I adatom on a freestanding 2H-MoSe2 monolayer
functional: rev-vdW-DF2
remark: not checked against measurements
binding energy of the free neutral atom to the sheet (positive if bound): 0.76 eV